{"compound": "gamma-Ag10Te4Br3", "method": "r2SCAN", "absolute ratio of negative- to positive-Grüneisen mode contributions to thermal expansion at 300 K, calculated with r²SCAN [%]": 0.0, "coefficient of linear thermal expansion α along the lowest-expansion axis (300 K, r²SCAN) [×10⁻⁶ K⁻¹]": -2.1}
{"compound": "tantalum oxyphosphate (TaO(PO4))", "space_group": "No. 44", "method": "a learned potential, harmonic, on a structure that the potential relaxed and DFT didn't", "lowest Γ-point optical phonon frequency from a machine-learned potential (negative if imaginary) [cm-1]": 25, "ML-potential frequency of the top Gamma-point phonon excluding the LO shift [cm-1]": 1128, "minimum phonon frequency over cell-doubling q-points with a machine-learned interatomic potential (negative values denote imaginary frequencies) [cm-1]": 66, "largest imaginary phonon frequency from a machine-learning potential (given as negative, 0 if none) [cm-1]": 0, "MLIP maximum phonon frequency [cm-1]": 1271, "average phonon frequency from a machine-learning interatomic potential [cm-1]": 497}
{"compound": "Al4As2O9", "space_group": "Pbam", "system": "gap: G0W0", "method": "the Bethe-Salpeter equation (on r2SCAN's bands)", "BSE binding energy of the lowest singlet exciton [eV]": 0.808, "energy offset ΔE of the lowest optically bright exciton from the lowest singlet state [meV]": 211, "energy spacing from the lowest singlet exciton (S_1) to the first nondark one [meV]": 211, "total oscillator strength of the first bright excitonic transition [per nm³]": 1.72, "polarization-maximized oscillator strength of the lowest bright excitonic transition [per nm³]": 5.2, "E(S_1) − E(T_1) [meV]": 963.3}
{"compound": "VO2(ClO2)", "space_group": "No. 1", "method": "r2SCAN+rVV10", "min. optical phonon freq. [cm-1]": 105, "maximum zone-center phonon frequency with LO-TO splitting [cm-1]": 1029, "total width Δω of the hyperbolic spectral ranges [cm-1]": 635, "frequency of the softest polar mode [cm-1]": 105}
{"compound": "Ba2Pd", "space_group": "P-3m1", "method": "PBEsol", "logarithmically averaged phonon energy ħω_log [meV]": 6.2, "product λ⟨ω²⟩ of EPC constant and mean square phonon frequency [meV²]": 7}
{"compound": "Ni3Cd2S2", "space_group": "No. 166", "method": "r2SCAN", "formation energy per atom [eV atom⁻¹]": -0.41}
{"compound": "Sr3OI3Br", "space_group": "No. 2", "system": "temperature: 300", "method": "r2SCAN+rVV10", "phonon thermal conductivity κ_ph in the direction where it is highest, from the Boltzmann equation with r2SCAN at 300 K [W/m-K]": 0.62, "r2SCAN-BTE orientationally averaged lattice thermal conductivity at 300 K in the isotopically pure limit [W/m-K]": 0.52, "fractional four-phonon contribution to the inverse lifetime of heat-carrying phonons at 300 K from Boltzmann transport theory at the r2SCAN level [%]": 11, "r2SCAN BTE mean free path Λ_50 at 50% thermal conductivity accumulation at 300 K [nm]": 8.1}
{"compound": "LiSbP2Se6", "space_group": "No. 4", "method": "at 0 K, r2SCAN+rVV10", "largest component of the clamped Pockels tensor [pm/V]": 17.30, "clamped Pockels figure of merit n³r maximised over direction [pm/V]": 451.1, "max. n³r^S/ε (ε parallel to the field) [pm/V]": 15.99}
{"compound": "SrNbO3", "space_group": "No. 140", "method": "r2SCAN", "crystallographic density D_x [g/cm³]": 5.79, "ΔE vs. competing phases [meV per atom]": 1, "energy of cohesion [eV atom⁻¹]": 6.44, "density of states at the Fermi level [per eV per atom]": 0.25}
{"compound": "ordered TlBiTe0.5Se1.5", "space_group": "No. 160", "method": "HSE06", "calculated band gap [eV]": 0.64}
{"compound": "LuB2C", "space_group": "No. 166", "method": "r2SCAN", "formation energy per atom [eV atom⁻¹]": -0.53}
{"compound": "IrPtP", "space_group": "No. 216", "method": "r2SCAN+rVV10", "crystallographic density D_x [g/cm³]": 15.81, "ΔE vs. competing phases [meV per atom]": 131, "energy of cohesion [eV atom⁻¹]": 6.10, "density of states at the Fermi level [per eV per atom]": 0.63}
{"compound": "SrMg2Sn2", "space_group": "No. 129", "system": "wavelength: 633, thickness: 10", "method": "r2SCAN+rVV10, from the optical spectrum", "conduction-electron plasma energy [eV]": 4.36}
{"compound": "cristobalite-type boron phosphate", "space_group": "No. 82", "method": "r2SCAN+rVV10", "static ε_r": 4.8}
{"compound": "ordered K0.5Li0.5BeF3", "space_group": "No. 88", "method": "r2SCAN+rVV10", "lowest zone-centre optical mode frequency [cm-1]": 35, "maximum zone-center phonon frequency with LO-TO splitting [cm-1]": 1017}
{"compound": "CaRh2P2", "space_group": "No. 139", "system": "compare: structure", "method": "BEEF-vdW against the same structure", "BEEF-vdW energy relative to the lower-energy structure reported in its trial [meV per atom]": 12}
{"compound": "KBiTi2O6", "space_group": "No. 146", "method": "HSE06", "calculated smallest direct gap [eV]": 4.20, "crystallographic density D_x [g/cm³]": 5.90, "expt.": "K0.5Bi0.5TiO3 (alloy, P4mm): optical gap 3.01 eV (ceramic, direct-gap Tauc plot, UV-visible Tauc plot); K0.5Bi0.5TiO3 (alloy, tetragonal, P4mm): density 5.77 g/cm³ (ceramic, 298 K, X-ray density, powder XRD Rietveld)"}
{"compound": "Ba2Al2I", "space_group": "P63/mmc", "method": "r2SCAN+rVV10", "magnetization M [μB per atom]": 0.00}
{"compound": "TlSe-type KInS2", "method": "r2SCAN", "formation energy per atom [eV atom⁻¹]": -1.14}
{"compound": "ThAsS", "space_group": "No. 129", "method": "r2SCAN", "crystallographic density D_x [g/cm³]": 8.31, "ΔE vs. competing phases [meV per atom]": 29, "energy of cohesion [eV atom⁻¹]": 5.68, "density of states at the Fermi level [per eV per atom]": 0.34}
{"compound": "TiVC", "space_group": "No. 160", "method": "r2SCAN", "solar absorption efficiency of a flat surface [%]": 44, "−ε_1/ε_2 at 450 nm": 0.07, "reflectance R at λ = 450 nm [%]": 47, "absolute reflectance anisotropy between polarizations at 450 nm [points]": 6}
{"compound": "NaZnZr2F11", "space_group": "No. 12", "method": "r2SCAN", "ε_∞": 2.22, "lowest zone-centre optical mode frequency [cm-1]": -66, "maximum zone-center phonon frequency with LO-TO splitting [cm-1]": 676}
{"compound": "thallium selenite (Tl2SeO3)", "space_group": "No. 150", "method": "r2SCAN+rVV10", "electron density-of-states effective mass [mₑ]": 2.74, "electron effective mass in the lightest direction [mₑ]": 0.72, "heaviest principal electron mass [mₑ]": 1.05, "energy separation to the next conduction band at the CBM [eV]": 0.68, "hole density-of-states effective mass [mₑ]": 1.02, "effective hole mass m_h* along the direction of smallest mass [mₑ]": 0.36}
{"compound": "Co3AlO6", "space_group": "No. 12", "method": "r2SCAN, of the electrons alone, at long wavelengths", "optical refractive index": 2.521, "optical birefringence": 0.612}
{"compound": "RbBiSF2", "space_group": "No. 12", "method": "r2SCAN+rVV10", "magnetization M [μB per atom]": 0.00}
{"compound": "AgMoO2(AsO4)", "space_group": "No. 19", "method": "r2SCAN", "average volume per atom [Å³ per atom]": 13.8}
{"compound": "Cs6Te2ClF", "space_group": "No. 225", "method": "the Bethe-Salpeter equation (on r2SCAN's bands)", "BSE binding energy of the lowest singlet exciton [eV]": 0.346, "energy offset ΔE of the lowest optically bright exciton from the lowest singlet state [meV]": 0.000, "total oscillator strength of the first bright excitonic transition [per nm³]": 2.05, "polarization-maximized oscillator strength of the lowest bright excitonic transition [per nm³]": 2.1}
{"compound": "lithium calcium silicate (Li2CaSiO4)", "space_group": "No. 121", "method": "at 0 K, r2SCAN", "largest component of the clamped Pockels tensor [pm/V]": 0.69, "clamped Pockels figure of merit n³r maximised over direction [pm/V]": 3.3, "max. n³r^S/ε (ε parallel to the field) [pm/V]": 0.28}
{"compound": "Li4CaSn4Te7", "space_group": "No. 11", "method": "HSE06", "calculated band gap [eV]": 1.23}
{"compound": "CuZr2Se4", "space_group": "No. 227", "method": "PBEsol, quasi-harmonic to first order", "α_L (directional mean, 300 K, PBEsol) [×10⁻⁶ K⁻¹]": 8.6, "average linear thermal expansion coefficient from 300 to 1000 K calculated with PBEsol [×10⁻⁶ K⁻¹]": 9.2, "thermodynamic Gruneisen parameter γ_th from PBEsol at T = 300 K": 1.21, "thermal pressure coefficient αK_T at 300 K (PBEsol) [MPa/K]": 2.15}
{"compound": "Bi2HgSe2Cl4", "space_group": "No. 12", "method": "r2SCAN", "ε_∞": 5.40, "lowest zone-centre optical mode frequency [cm-1]": 24, "maximum zone-center phonon frequency with LO-TO splitting [cm-1]": 360, "mean polar phonon frequency [cm-1]": 62}
{"compound": "SnSeS", "space_group": "P21/m", "method": "r2SCAN+rVV10", "average volume per atom [Å³ per atom]": 24.8}